formula & space group & functional & result \\
\hline
BaPdPtSn2 & I-4m2 & r²SCAN & average volume per atom 25.4 Å³/atom \\
Mg4Pt5In & P4/mmm & r²SCAN & worst-axis resistivity scaling figure of merit ρ$_{0}$ × λ 14.5 ×10⁻¹⁶ Ω m² \\